{"compound": "ScAlCO", "space_group": "R-3m", "method": "hybrid DFT (HSE06)", "theoretical E_g (direct) [eV]": 2.43}
{"compound": "NaLiTiSe3 (sodium lithium titanium selenide)", "space_group": "Cm", "method": "DFT (r2SCAN)", "theoretical E_g (direct) [eV]": 1.31}
{"compound": "Cs2HgF4", "space_group": "I4/mmm", "method": "hybrid DFT (HSE06)", "theoretical E_g (direct) [eV]": 5.26}
{"compound": "ZnGeN2", "space_group": "I-42d", "method": "hybrid DFT (HSE06)", "theoretical E_g (direct) [eV]": 3.02, "crystal density [g/cm³]": 6.08, "energy above the convex hull of competing phases [meV per atom]": 9, "expt.": "ZnGeN2 (orthorhombic, Pna21): band gap 3.3 eV (direct)"}
{"compound": "BBeLaO4", "space_group": "I-4", "method": "hybrid DFT (HSE06)", "theoretical E_g (direct) [eV]": 6.92}
{"compound": "Li4Ge4Te3Se3", "space_group": "Cm", "method": "hybrid DFT (HSE06)", "theoretical E_g (direct) [eV]": 1.21, "theoretical E_g (with SOC) [eV]": 1.17}
{"compound": "LaN2PaSe", "space_group": "P3m1", "method": "hybrid DFT (HSE06)", "theoretical E_g (direct) [eV]": 2.98}
{"compound": "Na3LuF6", "space_group": "Pm", "method": "r2SCAN+rVV10", "theoretical E_g (direct) [eV]": 6.53}
{"compound": "SrHg2F4 (strontium mercury fluoride)", "space_group": "R-3m", "method": "hybrid DFT (HSE06)", "theoretical E_g (direct) [eV]": 3.81}
{"compound": "LiAgTe (lithium silver telluride)", "space_group": "P63mc", "method": "hybrid DFT (HSE06)", "theoretical E_g (direct) [eV]": 1.17}
{"compound": "NaScSe2 (sodium scandium selenide)", "space_group": "R-3m", "method": "hybrid DFT (HSE06)", "theoretical E_g (direct) [eV]": 3.05}
{"compound": "KO8P2Sb", "space_group": "R-3", "method": "hybrid DFT (HSE06)", "theoretical E_g (direct) [eV]": 5.39}
{"compound": "Cl5In3Se2", "space_group": "R3", "method": "r2SCAN+rVV10", "theoretical E_g (direct) [eV]": 2.51}
{"compound": "K2Pd3Se4 (potassium palladium selenide)", "space_group": "Fddd", "method": "hybrid DFT (HSE06)", "theoretical E_g (direct) [eV]": 1.67}
{"compound": "RbK3TiS4", "space_group": "R3m", "method": "hybrid DFT (HSE06)", "theoretical E_g (direct) [eV]": 3.72, "crystal density [g/cm³]": 1.73, "energy above the convex hull of competing phases [meV per atom]": 46}
{"compound": "BaMgTe2 (barium magnesium telluride)", "space_group": "Pmc21", "method": "hybrid DFT (HSE06)", "theoretical E_g (direct) [eV]": 2.21}
{"compound": "LiAs", "space_group": "P21/c", "method": "hybrid DFT (HSE06)", "theoretical E_g (direct) [eV]": 1.24}
{"compound": "stannous fluoride (SnF2)", "space_group": "Fm-3m", "method": "hybrid DFT (HSE06)", "theoretical E_g (direct) [eV]": 4.51}
{"compound": "BeClI", "space_group": "I212121", "method": "rev-vdW-DF2", "theoretical E_g (direct) [eV]": 4.35}
{"compound": "LiCaSb (lithium calcium antimonide)", "space_group": "Pnma", "method": "DFT (r2SCAN)", "theoretical E_g (direct) [eV]": 1.01}
{"compound": "Ba2BiGaO6 (barium bismuth gallium oxide)", "space_group": "Fm-3m", "method": "hybrid DFT (HSE06)", "theoretical E_g (direct) [eV]": 0.31}
{"compound": "BaHf2O5", "space_group": "Cmmm", "method": "hybrid DFT (HSE06)", "theoretical E_g (direct) [eV]": 5.06}
{"compound": "AgFeSe2 (silver iron selenide)", "space_group": "Pmc21", "method": "hybrid DFT (HSE06)", "theoretical E_g (direct) [eV]": 1.63}
{"compound": "K2AlHF4", "space_group": "P4/mmm", "method": "hybrid DFT (HSE06)", "theoretical E_g (direct) [eV]": 8.05}